Calculated properties

PtAgCu5Al (space group R3m), (11-20) surface, 4.2 Å film by PBEsol -> surface energy 1.50 J/m²
PbClBr(001) surface (space group Pnma), d_slab = 13.7 Å by r2SCAN -> calculated smallest direct gap 3.679 eV